Computed values

- diffusion of the pair of substitutional S and a vacancy on Ti sites along the (131) twin boundary in C54 TiSi2, axes labelled shortest to longest as a, b, c: RPBE (remark: not checked against measurements; may depend on the cell's width; the defect's lowest form includes an antisite, and might come apart) point-defect segregation energy from bulk TiSi2 (negative if exothermic) -1.70 eV